Relaxed structures from a DFT study of these cases:
- an O vacancy with added H and F near the interface of amorphous SiO2 on amorphous InGaZnO4
- an O vacancy near the interface of amorphous SiO2 on amorphous InGaZnO4

They can include metastable forms and reference structures, such as a clean host or a free molecule. Learned potentials proposed many of the starting structures, and made any amorphous part.

A periodic cell (FGa20HIn20O149Si35Zn20), relaxed in r2SCAN:
246
Lattice="11 0 0 0 11 0 0 0 26.3236" pbc="T T T"
Si 9.334 10.068 0.037
O 4.785 10.3 0.013
O 7.639 9.961 0.123
O 9.783 0.539 0.37
O 6.748 1.889 0.481
O 1.552 7.501 0.522
Zn 8.871 2.124 0.637
O 4.644 3.745 0.593
Zn 0.461 5.802 0.561
Ga 6.308 0.141 0.726
O 2.172 2.521 0.72
O 2.147 10.446 0.823
In 5.406 5.804 0.926
O 9.557 6.05 0.97
O 6.633 7.485 1.145
O 10.015 9.034 1.118
In 8.632 7.588 1.879
Ga 0.927 8.735 1.904
Zn 3.015 3.891 1.98
O 9.058 3.287 2.148
In 1.941 1.027 2.196
O 1.097 4.773 2.174
O 6.068 10.767 2.483
O 4.305 5.433 2.683
Zn 4.641 9.38 2.719
Ga 10.708 3.657 2.824
O 2.723 8.47 2.843
O 10.965 7.514 3.088
O 5.991 2.872 3.155
O 0.74 10.253 3.153
O 0.447 2.039 3.255
O 3.543 10.937 3.349
O 3.154 2.523 3.423
Zn 7.86 2.577 3.451
O 8.163 8.562 3.642
Ga 5.57 4.541 3.788
Zn 3.682 7.01 3.765
Zn 7.472 10.329 3.817
O 7.024 5.673 3.884
Zn 0.839 5.952 3.877
In 5.064 1.227 4.029
O 8.56 0.906 4.157
Ga 2.269 9.862 4.155
O 5.14 8.248 4.285
O 10.36 4.617 4.423
In 10.645 0.647 4.599
In 9.964 8.227 4.787
Zn 6.859 7.447 4.857
O 2.416 6.202 4.975
Ga 2.555 2.207 5.16
O 6.258 10.919 5.272
O 1.72 0.559 5.402
O 4.783 4.604 5.441
In 8.41 4.981 5.356
O 7.321 3.193 5.538
O 2.627 9.066 5.733
O 8.617 6.985 5.844
O 10.129 9.991 5.757
O 4.228 1.837 5.927
Zn 5.102 9.386 5.966
O 1.822 3.624 6.082
O 0.228 7.16 6.146
O 10.157 1.927 6.219
Zn 10.888 3.725 6.201
In 7.97 1.249 6.292
Ga 3.144 4.962 6.276
Ga 1.968 7.554 6.543
Ga 5.637 3.542 6.758
O 6.229 7.988 6.925
O 9.521 4.81 7.231
In 2.084 10.545 7.291
O 3.197 6.455 7.431
Ga 10.018 6.677 7.492
O 6.182 1.879 7.553
O 4.284 10.163 7.573
Ga 4.582 0.983 7.736
O 6.597 4.935 7.66
Zn 9.932 9.969 7.692
O 3.945 3.951 7.787
O 7.944 10.669 7.8
Zn 5.341 6.546 8.044
Ga 7.476 8.826 7.992
Zn 10.531 1.775 8.231
O 9.224 8.201 8.248
O 1.698 8.658 8.247
O 8.63 2.22 8.316
O 0.35 0.036 8.387
O 2.832 1.3 8.356
Ga 7.999 3.991 8.535
Ga 2.564 3.092 8.637
O 0.424 6.201 8.747
O 0.721 3.3 8.822
Ga 7.104 1.23 9.212
In 2.329 6.996 9.449
O 4.471 7.549 9.535
Ga 10.83 4.724 9.637
O 5.198 0.655 9.655
O 6.87 8.904 9.73
O 8.981 4.97 9.786
In 4.828 9.57 9.777
O 6.87 3.108 9.858
Zn 0.983 9.644 9.961
O 3.359 3.127 10.391
Zn 5.223 3.862 10.541
O 7.775 0.533 10.801
O 6.156 5.689 10.834
O 2.931 10.142 10.765
O 10.366 10.283 10.786
O 3.269 5.762 10.856
In 3.25 1.143 11.026
In 8.434 9.489 10.989
Ga 7.977 5.761 11.144
O 1.399 8.043 11.153
O 9.833 2.474 11.3
O 0.451 4.973 11.368
Ga 4.752 6.742 11.399
Zn 2.296 4.286 11.591
O 8.935 7.268 11.562
Ga 10.629 0.868 11.733
In 7.805 2.439 11.732
O 1.338 1.554 11.931
O 4.763 8.515 12.101
O 5.747 2.708 12.183
O 8.024 4.471 12.501
In 0.274 6.879 12.451
Zn 10.232 3.943 12.568
In 2.674 8.947 12.738
O 7.517 9.339 12.91
O 3.68 1.461 13.122
O 9.867 0.024 13.281
O 4.68 5.761 13.304
Zn 8.48 7.676 13.448
O 5.956 0.367 13.539
Si 5.22 1.848 13.492
O 2.472 4.21 13.509
O 2.257 6.881 13.523
Ga 5.648 9.442 13.538
O 10.244 5.599 13.744
O 10.315 8.364 13.652
O 1.282 10.149 13.701
Zn 7.91 0.091 13.804
O 8.204 2.02 13.932
In 6.422 4.583 13.912
In 1.828 2.147 13.952
Si 3.175 5.61 14.016
O 10.779 2.75 14.051
Si 10.753 9.874 14.062
O 3.897 9.53 14.437
O 7.41 6.405 14.555
O 5.494 2.91 14.68
Si 9.405 2.543 14.897
O 6.234 8.668 15.079
Si 9.934 5.332 15.311
O 8.929 4.031 15.403
O 3.373 5.569 15.63
O 10.272 10.06 15.611
Si 6.979 7.455 15.738
O 2.201 2.074 15.905
H 9.401 6.458 16.036
Si 3.963 9.807 16.05
O 0.318 4.992 16.084
O 9.707 1.584 16.16
O 5.206 10.823 16.282
F 8.275 8.074 16.428
O 7.819 10.865 16.363
Si 9.437 0.039 16.574
O 2.645 10.56 16.614
O 6.151 6.731 16.901
O 4.175 8.505 16.988
Si 2.423 1.094 17.136
Si 3.525 4.998 17.139
Si 6.451 0.226 17.198
O 4.644 3.852 17.161
O 6.331 1.813 17.465
Si 0.653 5.134 17.647
O 2.127 4.486 17.787
Si 4.991 7.401 17.832
O 3.721 1.544 18.025
Si 4.991 2.541 18.023
O 1.152 1.115 18.146
O 4.01 6.17 18.148
O 0.685 6.703 18.115
O 9.871 10.764 18.092
O 10.523 4.389 18.537
O 6.442 10.476 18.636
Si 10.862 0.685 18.992
O 5.705 8.031 19.159
O 9.96 1.96 19.419
O 5.357 2.98 19.54
O 2.571 8.046 19.478
Si 1.17 7.232 19.562
Si 10.266 3.476 19.843
Si 5.814 9.543 19.79
O 4.281 9.897 20.205
O 0.136 8.248 20.297
O 0.306 10.885 20.308
O 3.085 3.851 20.528
O 1.385 5.934 20.495
O 0.598 3.449 20.745
Si 4.668 3.756 20.755
O 9.049 4.065 20.757
Si 3.289 8.748 20.755
O 5.209 5.28 20.864
Si 1.743 4.497 21.114
Si 0.559 9.563 21.175
O 6.64 9.697 21.169
O 4.048 7.612 21.639
O 2.116 9.435 21.619
Si 4.982 6.36 22.041
O 4.934 2.972 22.137
Si 8.779 3.89 22.342
O 6.459 6.882 22.39
O 7.524 2.922 22.599
O 10.757 9.679 22.55
O 1.862 4.73 22.705
Si 6.701 10.272 22.706
O 8.869 7.934 22.842
O 6.028 0.74 22.853
O 10.139 3.371 23.035
O 8.288 10.507 22.995
Si 6.086 2.332 23.057
O 8.472 5.32 23.105
Si 7.798 6.812 23.244
O 4.328 5.57 23.321
Si 9.401 9.396 23.334
O 6.06 9.263 23.773
Si 2.883 5.066 23.896
O 5.769 2.762 24.589
Si 10.57 3.408 24.601
O 2.333 6.354 24.73
O 0.749 2.329 24.825
O 2.967 3.704 24.785
O 7.523 6.891 24.848
O 9.71 9.428 24.915
O 3.008 0.927 25.122
O 2.835 9.092 25.074
O 10.909 4.905 25.175
Si 2.258 2.37 25.43
O 9.141 3.144 25.36
In 8.699 5.238 25.642
In 6.162 8.451 25.624
Si 2.747 7.582 25.708
Si 3.174 10.481 25.889
Si 5.952 3.181 26.14
O 4.297 7.272 26.179
O 6.869 4.534 26.316

A periodic cell (FGa20HIn20O149Si35Zn20), relaxed in r2SCAN:
246
Lattice="11 0 0 0 11 0 0 0 26.3236" pbc="T T T"
Si 9.351 10.056 0.099
O 7.662 9.965 0.18
O 9.834 0.516 0.44
O 6.803 1.882 0.469
O 1.583 7.476 0.504
O 4.697 3.697 0.608
Zn 0.503 5.779 0.587
Ga 6.317 0.146 0.736
Zn 8.9 2.1 0.664
O 2.195 2.508 0.744
O 2.178 10.447 0.809
In 5.438 5.77 0.916
O 9.602 5.984 1.03
O 6.709 7.418 1.127
O 10.036 8.989 1.137
In 8.676 7.533 1.944
Ga 0.909 8.707 1.911
Zn 3.009 3.898 1.991
In 1.885 1.007 2.195
O 9.056 3.251 2.188
O 1.09 4.747 2.205
O 6.02 10.804 2.486
O 4.286 5.431 2.654
Zn 4.577 9.412 2.687
O 2.661 8.471 2.841
Ga 10.7 3.64 2.863
O 10.93 7.486 3.101
O 0.706 10.267 3.127
O 5.997 2.896 3.172
O 3.482 10.952 3.348
O 0.465 2.048 3.351
O 3.139 2.563 3.448
Zn 7.849 2.527 3.48
Zn 3.656 7.015 3.726
O 8.173 8.591 3.67
Ga 5.552 4.568 3.774
Zn 7.383 10.32 3.838
O 7.012 5.696 3.865
Zn 0.8 5.931 3.903
In 4.997 1.267 3.994
O 8.544 0.853 4.21
O 5.106 8.266 4.219
Ga 2.212 9.862 4.159
O 10.369 4.561 4.495
In 10.614 0.63 4.656
Zn 6.826 7.479 4.824
In 9.959 8.211 4.82
O 2.404 6.182 4.951
Ga 2.487 2.249 5.151
In 8.405 5 5.319
O 6.154 10.966 5.259
O 1.711 0.593 5.412
O 4.764 4.659 5.446
O 7.291 3.208 5.583
O 2.645 9.055 5.72
O 10.564 9.876 5.808
O 4.191 1.96 5.915
O 8.583 7.004 5.872
Zn 4.991 9.425 5.909
O 0.205 7.031 6.152
In 7.874 1.232 6.323
O 10.063 1.867 6.329
O 1.811 3.597 6.292
Zn 10.809 3.666 6.315
Ga 3.122 4.985 6.257
Ga 1.92 7.561 6.521
Ga 5.64 3.555 6.7
O 6.17 8.036 6.824
O 9.411 4.81 7.268
In 1.927 10.533 7.268
O 3.161 6.446 7.42
Ga 9.995 6.644 7.527
O 4.195 10.253 7.537
O 8.083 10.529 7.549
Ga 4.418 1.084 7.64
O 6.097 1.872 7.562
O 6.503 4.966 7.683
Zn 9.956 9.85 7.655
Zn 5.256 6.629 7.846
O 3.96 3.951 7.903
Ga 7.453 8.804 7.905
O 1.597 8.631 8.2
O 2.667 1.334 8.292
Zn 10.313 1.679 8.347
O 9.168 8.121 8.333
O 8.442 2.288 8.476
Ga 2.333 3.132 8.467
Ga 7.961 4.112 8.524
O 0.253 10.99 8.511
O 0.498 3.251 8.823
O 0.4 6.151 8.807
Ga 6.785 1.517 9.316
O 4.383 7.72 9.337
In 2.275 7.014 9.434
O 6.778 9.076 9.63
In 4.714 9.751 9.638
O 4.968 0.845 9.664
Ga 10.812 4.7 9.74
Zn 4.806 4.251 9.819
O 6.537 3.33 9.949
O 8.964 4.918 9.884
Zn 0.898 9.689 10.018
O 3.058 3.226 10.29
O 6.344 6.014 10.661
O 2.81 10.187 10.726
O 7.544 0.741 10.82
In 3.018 1.231 10.843
O 3.555 5.754 10.763
In 8.355 9.742 10.803
Ga 4.919 7.018 11.002
O 10.321 10.378 10.977
Ga 8.076 5.987 11.11
O 1.395 8.026 11.161
O 0.46 4.987 11.479
O 9.624 2.476 11.636
Zn 2.377 4.452 11.642
In 7.582 2.713 11.689
O 9.097 7.374 11.666
Ga 10.577 0.939 11.928
O 1.244 1.692 12.031
O 4.757 8.602 11.965
O 8.144 4.647 12.471
In 0.165 6.944 12.474
Zn 10.268 3.96 12.716
In 2.698 8.969 12.696
O 7.641 9.573 12.786
O 3.63 1.324 12.905
O 5.979 2.728 12.983
H 7.677 4.904 13.305
Ga 5.814 9.268 13.379
Zn 8.528 7.972 13.5
O 9.952 0.148 13.569
O 5.95 0.166 13.574
Si 5.059 1.525 13.606
O 2.631 4.309 13.57
O 2.135 6.934 13.585
Zn 7.957 0.278 13.697
O 10.369 8.436 13.802
O 1.381 10.166 13.777
O 10.173 5.625 13.886
In 1.935 2.216 13.98
O 4.613 6.171 14.003
O 6.696 7.699 14.125
O 10.836 2.807 14.24
Si 3.039 5.753 14.245
Si 10.861 9.923 14.222
O 4.179 9.279 14.462
O 8.193 2.061 14.553
O 6.891 5.144 14.761
Si 5.967 6.459 14.879
O 4.834 2.068 15.11
In 6.51 3.225 15.182
Si 9.615 2.551 15.251
Si 9.883 5.429 15.445
O 9.129 4.019 15.812
O 10.471 10.03 15.809
O 3.028 5.625 15.862
O 2.039 2.208 15.991
F 8.977 6.626 15.963
Si 4.08 9.769 16.015
O 0.259 5.408 16.262
O 2.837 10.732 16.324
O 5.846 6.862 16.444
O 5.508 10.484 16.355
O 9.969 1.543 16.454
O 8.016 10.841 16.586
Si 9.636 10.986 16.788
O 3.959 8.531 17.046
Si 2.471 1.129 17.075
O 4.611 3.897 17.152
Si 6.592 0.21 17.275
O 6.359 1.87 17.307
Si 3.455 5.059 17.299
Si 4.985 7.465 17.686
Si 0.609 5.29 17.82
O 3.789 1.523 17.973
Si 5 2.555 17.999
O 2.071 4.594 18.004
O 1.32 0.922 18.192
O 4.138 6.197 18.23
O 10.037 10.646 18.305
O 0.61 6.819 18.36
O 10.496 4.423 18.602
O 6.495 10.726 18.807
O 5.889 8.156 18.867
Si 0.047 0.628 19.122
O 10.136 1.931 19.429
O 5.418 2.987 19.489
O 2.608 8.045 19.603
Si 1.188 7.294 19.779
Si 5.92 9.547 19.764
Si 10.345 3.453 19.888
O 4.385 9.829 20.202
O 3.193 3.94 20.509
O 0.217 8.337 20.54
O 0.525 10.96 20.497
O 0.705 3.459 20.744
O 1.414 5.972 20.665
Si 4.766 3.748 20.758
O 9.1 3.971 20.791
Si 3.406 8.719 20.842
O 5.393 5.231 20.907
Si 1.835 4.504 21.161
O 6.737 9.574 21.153
Si 0.734 9.636 21.383
O 4.202 7.556 21.643
O 2.3 9.438 21.771
O 4.99 2.888 22.092
Si 5.129 6.311 22.087
Si 8.84 3.854 22.385
O 6.59 6.863 22.431
O 7.559 2.925 22.654
O 10.925 9.76 22.748
Si 6.811 10.216 22.676
O 6.123 0.683 22.766
O 1.976 4.63 22.75
O 9.021 7.934 22.843
O 8.4 10.487 22.921
Si 6.132 2.265 23.049
O 10.2 3.319 23.059
O 8.592 5.312 23.096
O 4.434 5.514 23.337
Si 7.949 6.811 23.265
Si 9.499 9.403 23.379
O 6.194 9.241 23.78
Si 2.98 5.04 23.933
O 5.756 2.645 24.576
Si 10.635 3.392 24.628
O 2.416 6.359 24.693
O 0.821 2.319 24.83
O 3.045 3.702 24.848
O 7.674 6.905 24.86
O 9.69 9.428 24.966
O 3.068 0.926 25.126
O 2.872 9.084 25.068
O 10.969 4.896 25.18
O 9.213 3.123 25.393
Si 2.319 2.359 25.458
In 6.246 8.43 25.646
In 8.752 5.214 25.69
Si 2.792 7.575 25.707
Si 3.212 10.472 25.889
Si 5.978 3.144 26.109
O 6.867 4.521 26.184
O 4.345 7.269 26.181
O 4.825 10.281 26.32

A periodic cell (FGa20HIn20O149Si35Zn20), relaxed in r2SCAN:
246
Lattice="11 0 0 0 11 0 0 0 26.3236" pbc="T T T"
O 6.875 4.567 0.014
O 4.751 10.316 0.047
Si 9.318 10.095 0.099
O 7.625 9.989 0.153
O 9.762 0.57 0.42
O 6.717 1.914 0.402
O 1.54 7.502 0.515
Zn 8.839 2.164 0.619
O 4.631 3.781 0.568
Zn 0.456 5.802 0.582
Ga 6.281 0.176 0.715
O 2.158 2.53 0.716
O 2.1 10.459 0.799
In 5.404 5.822 0.949
O 9.555 6.046 0.998
O 6.656 7.486 1.156
O 9.994 9.058 1.176
In 8.646 7.583 1.925
Ga 0.91 8.739 1.907
Zn 2.993 3.904 1.977
In 1.897 1.032 2.187
O 9.034 3.269 2.175
O 1.064 4.763 2.192
O 6.06 10.798 2.473
O 4.299 5.426 2.687
Zn 4.62 9.397 2.688
O 2.697 8.477 2.823
Ga 10.677 3.652 2.859
O 5.99 2.872 3.146
O 10.943 7.502 3.094
O 0.73 10.273 3.127
O 0.435 2.047 3.293
O 3.515 10.948 3.304
O 3.131 2.552 3.425
Zn 7.854 2.541 3.486
Zn 3.65 7.015 3.742
O 8.16 8.568 3.683
Ga 5.558 4.534 3.794
Zn 7.41 10.313 3.847
O 7.019 5.653 3.917
Zn 0.799 5.936 3.908
In 5.037 1.225 3.99
Ga 2.247 9.872 4.14
O 8.557 0.856 4.211
O 5.126 8.236 4.229
O 10.349 4.574 4.489
In 10.646 0.64 4.628
In 9.958 8.205 4.811
O 2.416 6.163 4.94
Zn 6.822 7.424 4.863
Ga 2.557 2.237 5.162
O 6.158 10.894 5.25
O 1.755 0.579 5.367
In 8.39 4.979 5.421
O 7.306 3.172 5.532
O 4.769 4.602 5.456
O 2.638 9.033 5.694
O 10.533 9.892 5.766
O 4.259 1.913 5.892
O 8.59 6.997 5.873
Zn 5.023 9.33 5.935
O 0.203 7.043 6.123
O 1.866 3.593 6.239
In 7.961 1.266 6.322
O 10.143 1.897 6.28
Zn 10.884 3.701 6.303
Ga 3.155 4.993 6.288
Ga 1.914 7.548 6.517
Ga 5.641 3.515 6.726
O 6.195 7.93 6.893
In 1.988 10.515 7.235
O 9.491 4.807 7.294
O 3.036 6.406 7.442
O 6.151 1.819 7.538
Ga 10.029 6.657 7.534
O 4.245 10.15 7.538
O 8.112 10.543 7.5
Ga 4.509 0.973 7.631
O 6.636 4.908 7.615
Zn 10.01 9.906 7.644
Ga 7.508 8.819 7.819
O 4.02 3.918 7.919
O 2.754 1.289 8.168
O 1.618 8.646 8.193
Zn 10.411 1.718 8.325
Zn 5.68 6.588 8.347
O 9.227 8.18 8.258
O 8.525 2.231 8.386
O 0.325 0.029 8.453
Ga 2.434 3.044 8.515
Ga 7.967 4.024 8.614
O 0.601 3.29 8.784
O 0.374 6.189 8.813
Ga 6.875 1.385 9.279
In 2.315 6.964 9.402
O 4.389 7.606 9.501
O 6.836 8.974 9.543
O 5.063 0.696 9.629
Ga 10.759 4.707 9.673
In 4.783 9.6 9.682
O 6.643 3.203 9.859
Zn 4.893 4.114 9.875
O 8.928 4.89 9.937
Zn 1.003 9.646 9.97
O 3.174 3.03 10.299
O 6.216 5.903 10.387
O 3.428 5.573 10.619
O 7.717 0.572 10.701
In 8.456 9.494 10.746
O 2.92 10.123 10.759
O 10.387 10.264 10.853
In 3.255 1.122 11.045
O 1.455 8.002 11.099
Ga 7.895 5.887 11.281
Ga 4.799 6.701 11.312
O 9.165 7.329 11.324
O 9.79 2.41 11.368
O 0.458 4.946 11.388
Zn 2.304 4.27 11.534
In 7.733 2.489 11.672
Ga 10.637 0.832 11.803
O 1.329 1.524 11.99
O 4.787 8.437 12.091
O 5.712 2.443 12.285
In 0.13 6.931 12.293
O 7.819 4.417 12.485
Zn 10.267 3.878 12.56
H 7.165 6.719 12.686
In 2.734 8.873 12.726
O 7.536 9.458 12.657
O 4.607 5.68 13.08
O 3.634 1.129 13.154
Zn 8.376 7.795 13.223
O 9.96 0.019 13.401
O 2.198 6.82 13.404
O 2.481 4.151 13.471
Ga 5.792 9.227 13.518
Zn 7.962 0.138 13.599
Si 5.162 1.552 13.56
O 5.98 0.139 13.673
O 10.06 5.595 13.675
O 10.23 8.311 13.676
In 6.105 4.229 13.758
O 1.324 9.954 13.775
Si 3.153 5.596 13.898
O 8.224 2.033 13.983
In 1.874 2.103 13.966
O 10.819 2.793 14.112
Si 10.774 9.776 14.129
O 4.121 9.219 14.521
O 6.846 8.129 14.743
O 5.26 2.608 14.756
Si 9.449 2.498 14.942
Si 9.813 5.335 15.218
O 6.487 5.442 15.332
O 3.452 5.649 15.499
O 9.039 3.98 15.563
Si 6.932 6.874 15.716
O 10.31 9.939 15.694
F 8.733 6.585 15.759
O 2.136 2.036 15.94
O 0.073 5.617 16.136
Si 4.089 9.72 16.077
O 9.771 1.498 16.166
O 5.377 10.67 16.285
O 2.766 10.527 16.517
O 7.904 10.758 16.547
Si 9.512 10.969 16.643
Si 3.599 5.106 17.019
Si 2.494 1.03 17.116
O 4.498 3.789 17.06
O 4.301 8.484 17.094
O 6.657 7.259 17.237
Si 6.516 0.204 17.274
O 6.359 1.806 17.44
O 2.104 4.855 17.62
Si 0.614 5.466 17.652
Si 5.002 2.554 17.948
O 3.807 1.466 17.984
O 4.358 6.138 18.023
Si 5.216 7.496 17.972
O 1.295 0.984 18.2
O 0.626 6.975 18.245
O 9.986 10.745 18.163
O 10.588 4.546 18.502
O 6.412 10.533 18.749
Si 10.954 0.719 19.025
O 10.083 2.064 19.277
O 5.363 3.108 19.434
O 5.673 8.092 19.41
O 2.61 8.124 19.612
Si 1.167 7.389 19.702
Si 10.337 3.569 19.772
Si 5.827 9.635 19.947
O 0.32 0.043 20.437
O 3.114 4.009 20.43
O 4.307 9.998 20.394
O 0.155 8.405 20.452
O 1.339 6.032 20.552
O 0.65 3.522 20.7
Si 4.695 3.859 20.68
O 9.101 4.104 20.695
O 5.247 5.374 20.877
Si 3.312 8.832 20.902
Si 1.774 4.583 21.096
Si 0.587 9.725 21.311
O 6.711 9.805 21.277
O 2.141 9.553 21.744
O 4.026 7.661 21.779
O 4.944 3.018 22.036
Si 5.007 6.415 22.092
Si 8.809 3.966 22.283
O 6.472 6.975 22.426
O 7.524 3.031 22.533
O 1.929 4.745 22.687
O 10.774 9.839 22.677
Si 6.722 10.376 22.813
O 6.043 0.842 22.907
O 8.883 8.048 22.852
Si 6.09 2.442 23.013
O 10.145 3.425 23.009
O 8.526 5.414 23.013
O 8.299 10.614 23.146
Si 7.843 6.885 23.232
O 4.384 5.568 23.352
Si 9.412 9.484 23.419
O 6.048 9.36 23.849
Si 2.925 5.071 23.904
O 5.767 2.921 24.527
Si 10.56 3.443 24.582
O 2.365 6.355 24.733
O 0.733 2.357 24.814
O 2.966 3.701 24.778
O 7.57 6.923 24.839
O 9.717 9.428 24.995
O 2.99 0.935 25.113
O 2.832 9.095 25.073
O 10.899 4.936 25.171
O 9.127 3.176 25.335
Si 2.242 2.378 25.424
In 8.701 5.272 25.654
Si 2.749 7.589 25.716
In 6.18 8.463 25.655
Si 3.151 10.489 25.889
Si 5.939 3.235 26.104
O 4.301 7.297 26.206

A periodic cell (FGa20HIn20O149Si35Zn20, charge +2), relaxed in HSE06:
246
Lattice="11 0 0 0 11 0 0 0 26.3236" pbc="T T T"
O 4.784 10.273 0.019
Si 9.333 10.069 0.076
O 7.643 9.95 0.195
O 9.798 0.52 0.449
O 6.763 1.88 0.482
O 1.589 7.471 0.517
Zn 8.874 2.114 0.6
O 4.688 3.717 0.606
Zn 0.461 5.8 0.572
Ga 6.289 0.136 0.715
O 2.189 2.479 0.746
O 2.148 10.413 0.821
In 5.42 5.772 0.881
O 9.553 6.013 1.013
O 6.675 7.423 1.099
O 10.037 9.007 1.111
In 8.639 7.594 1.845
Ga 0.934 8.738 1.871
Zn 3.018 3.875 1.962
In 1.875 0.996 2.185
O 9.088 3.217 2.174
O 1.077 4.74 2.195
O 6.003 10.812 2.479
O 4.312 5.44 2.653
Zn 4.563 9.429 2.683
O 2.692 8.486 2.843
Ga 10.713 3.625 2.858
O 10.981 7.512 3.085
O 0.715 10.278 3.12
O 5.999 2.882 3.223
O 0.492 2.049 3.38
Zn 7.849 2.502 3.408
O 3.146 2.569 3.45
O 3.465 10.969 3.365
O 8.176 8.596 3.609
Zn 3.663 7.018 3.723
Ga 5.534 4.557 3.781
Zn 7.389 10.336 3.803
O 6.995 5.664 3.887
Zn 0.818 5.933 3.855
In 4.981 1.262 3.994
O 8.539 0.87 4.217
O 5.114 8.279 4.235
Ga 2.204 9.857 4.152
O 10.358 4.558 4.483
In 10.609 0.637 4.647
Zn 6.841 7.476 4.767
In 9.957 8.194 4.755
O 2.402 6.187 4.956
Ga 2.473 2.235 5.135
O 6.165 10.986 5.244
In 8.413 4.999 5.291
O 1.687 0.591 5.431
O 4.747 4.649 5.455
O 7.292 3.24 5.633
O 2.606 9.064 5.72
O 10.485 9.872 5.733
O 8.584 7 5.796
O 4.172 1.944 5.904
Zn 5.035 9.441 5.909
O 0.196 7.063 6.138
In 7.864 1.257 6.308
O 10.048 1.873 6.318
O 1.803 3.595 6.259
Zn 10.803 3.669 6.296
Ga 3.106 4.976 6.258
Ga 1.916 7.557 6.503
Ga 5.641 3.57 6.703
O 6.191 8.057 6.851
O 9.394 4.84 7.249
In 1.935 10.528 7.265
O 3.154 6.447 7.415
Ga 9.997 6.658 7.497
O 4.199 10.255 7.526
O 8.083 10.558 7.525
Ga 4.405 1.086 7.623
O 6.072 1.89 7.558
Zn 9.951 9.857 7.589
O 6.453 4.971 7.727
Zn 5.242 6.664 7.837
O 3.916 3.944 7.9
Ga 7.46 8.845 7.915
O 1.6 8.637 8.19
O 2.658 1.32 8.272
Zn 10.298 1.681 8.327
O 9.164 8.131 8.27
O 8.422 2.315 8.457
Ga 2.32 3.103 8.473
Ga 7.947 4.131 8.514
O 0.241 10.98 8.472
O 0.491 3.27 8.793
O 0.409 6.158 8.777
Ga 6.76 1.553 9.305
O 4.373 7.748 9.337
In 2.263 7.044 9.418
O 4.953 0.838 9.648
O 6.788 9.132 9.632
In 4.699 9.764 9.627
Ga 10.799 4.72 9.713
Zn 4.789 4.226 9.802
O 8.956 4.942 9.857
O 6.528 3.34 9.962
Zn 0.874 9.704 10.027
O 3.041 3.198 10.287
O 6.34 6.054 10.648
O 3.538 5.755 10.696
O 2.803 10.195 10.703
O 7.521 0.773 10.784
In 3.018 1.222 10.88
In 8.309 9.815 10.853
O 10.276 10.414 10.938
Ga 4.898 7.017 10.993
Ga 8.063 5.974 11.117
O 1.389 8.022 11.152
O 0.456 4.99 11.438
O 9.613 2.463 11.629
Zn 2.373 4.462 11.626
In 7.581 2.701 11.702
O 9.091 7.348 11.669
Ga 10.563 0.934 11.966
O 1.24 1.657 12.043
O 4.721 8.587 11.96
O 8.124 4.639 12.459
In 0.151 6.935 12.467
Zn 10.277 3.944 12.706
In 2.687 8.93 12.723
O 7.621 9.566 12.802
O 3.631 1.34 12.904
O 5.987 2.7 12.964
H 7.647 4.875 13.292
Ga 5.787 9.245 13.386
O 2.616 4.301 13.542
O 2.135 6.912 13.546
Zn 8.511 7.952 13.502
O 5.932 0.145 13.563
O 9.922 0.102 13.557
Si 5.067 1.518 13.601
O 1.351 10.122 13.741
Zn 7.929 0.233 13.834
O 10.356 8.407 13.79
O 10.215 5.59 13.864
In 1.938 2.221 13.988
O 4.598 6.155 13.976
O 6.668 7.664 14.083
O 10.825 2.764 14.213
Si 3.031 5.735 14.235
Si 10.842 9.89 14.219
O 4.159 9.268 14.448
O 8.183 2.062 14.558
O 6.856 5.105 14.732
Si 5.951 6.43 14.86
O 4.844 2.066 15.094
Si 9.615 2.54 15.245
In 6.506 3.205 15.222
Si 9.899 5.422 15.425
O 9.146 4.016 15.784
O 3.019 5.598 15.84
O 10.443 10.009 15.796
F 8.961 6.619 15.876
O 2.03 2.166 15.977
Si 4.074 9.755 16.012
O 0.248 5.435 16.269
O 5.5 10.478 16.327
O 2.825 10.705 16.312
O 9.965 1.523 16.431
O 5.849 6.845 16.416
O 7.996 10.851 16.543
Si 9.62 10.974 16.78
O 3.974 8.511 17.024
Si 2.453 1.095 17.073
O 4.58 3.874 17.145
Si 6.574 0.201 17.264
O 6.331 1.861 17.302
Si 3.441 5.051 17.29
Si 4.999 7.448 17.669
Si 0.587 5.298 17.832
O 3.768 1.497 17.962
Si 4.966 2.54 18.005
O 2.055 4.612 17.995
O 1.295 0.884 18.174
O 4.147 6.184 18.201
O 10.006 10.637 18.294
O 0.567 6.817 18.381
O 10.482 4.407 18.59
O 5.902 8.139 18.844
O 6.488 10.702 18.783
Si 0.023 0.613 19.114
O 10.124 1.922 19.406
O 5.377 2.976 19.489
O 2.58 8.015 19.608
Si 5.91 9.527 19.746
Si 1.156 7.281 19.799
Si 10.327 3.439 19.876
O 4.371 9.794 20.163
O 3.164 3.931 20.53
O 0.495 10.948 20.488
O 0.198 8.329 20.56
O 0.679 3.444 20.74
O 1.375 5.954 20.676
Si 4.737 3.74 20.762
O 9.081 3.957 20.776
Si 3.386 8.707 20.827
O 5.363 5.223 20.905
O 6.708 9.581 21.143
Si 1.8 4.489 21.169
Si 0.722 9.635 21.381
O 4.179 7.554 21.643
O 2.292 9.447 21.752
O 4.982 2.886 22.094
Si 5.096 6.303 22.078
Si 8.825 3.855 22.366
O 6.553 6.855 22.437
O 7.551 2.928 22.656
Si 6.8 10.225 22.658
O 6.117 0.689 22.778
O 1.937 4.615 22.761
O 8.995 7.935 22.838
O 10.919 9.756 22.752
O 8.389 10.487 22.89
Si 6.127 2.27 23.044
O 10.187 3.333 23.047
O 8.575 5.314 23.08
Si 7.927 6.807 23.24
O 4.396 5.508 23.328
Si 9.483 9.406 23.354
O 6.19 9.26 23.778
Si 2.954 5.018 23.927
O 5.757 2.658 24.577
Si 10.609 3.41 24.61
O 2.398 6.322 24.723
O 3.021 3.679 24.848
O 7.651 6.896 24.842
O 0.779 2.332 24.857
O 9.652 9.445 24.948
O 3.014 0.9 25.135
O 2.849 9.065 25.071
O 10.927 4.908 25.184
O 9.178 3.152 25.363
Si 2.285 2.344 25.451
In 6.234 8.419 25.604
In 8.73 5.229 25.657
Si 2.781 7.556 25.7
Si 3.178 10.45 25.888
Si 5.965 3.151 26.104
O 6.862 4.519 26.219
O 4.337 7.263 26.168
